DFT results

crystal & symmetry & system & functional & result \\
\hline
Ni$_{4}$AuAl$_{3}$ & No. 123 & - & PET-OMat-S (machine-learned potential) & bulk modulus 158 GPa \\
ordered PbGe$_{0.5}$Sn$_{0.5}$ & No. 25 & at 3 GPa & HSEsol & calculated energy gap 0.00 eV \\
AuGeSb & No. 156 & - & HSE & formation energy 0.13 eV/atom \\
ordered Cd$_{0.8}$Zn$_{0.2}$S$_{0.8}$Te$_{0.2}$ & No. 119 & - & HISS & calculated energy gap 1.63 eV \\
CaRhP & No. 194 & - & HSE & near-Fermi-level density of states (DOS, window half-width ≈ 0.2 eV) 0.490 states/eV per atom \\
SrAg$_{6}$F$_{8}$ & No. 148 & -3% uniaxial strain along [1-100] & GGA-PBEsol & average volume per atom 15.2 Å³ per atom \\
Mg$_{2}$IrCuN$_{2}$ & No. 47 & - & GGA-PBEsol & minimum optical phonon frequency ω$_{min}$ at the Γ point (imaginary modes negative) -90.00 cm^-1 \\
BFCl$_{2}$ & No. 63 & at 3 GPa & HSE06+D3 & lattice constant a 5.649 Å; unit cell dimension b 5.096 Å; c 10.34 Å; ρ 2.249 g/cm3; mean NN distance 1.521 Å; minimum distance from B to its nearest neighbors 1.319 Å \\